{"formula": "Sr10Bi4O3", "sg": "I4/mmm", "xc": "r2SCAN+rVV10", "electronic DOS at the Fermi energy [per eV per atom]": 0.37}